crystal; symmetry; functional; result
V2AlSr3O9; P-3m1; r²SCAN+U; "mean Bader atomic volume of strontium 14.7 Å3; mean Bader atomic volume of aluminum 3.2 Å3; mean Bader atomic volume of vanadium 6.3 Å3; mean Bader atomic volume of oxygen 11.8 Å3"
AuTe2S; P-1; r²SCAN+rVV10; "mean Bader atomic volume of gold 23.2 Å3; mean Bader atomic volume of tellurium 27.9 Å3; mean Bader atomic volume of sulfur 27.8 Å3"
La5Ge2P2; Cmce; r²SCAN+rVV10; "mean Bader atomic volume of lanthanum 24.0 Å3; mean Bader atomic volume of germanium 30.1 Å3; mean Bader atomic volume of phosphorus 31.7 Å3"
Zr6CoCl15; Im-3m; r²SCAN; "mean Bader atomic volume of cobalt 21.3 Å3; mean Bader atomic volume of zirconium 13.0 Å3; mean Bader atomic volume of chlorine 29.4 Å3"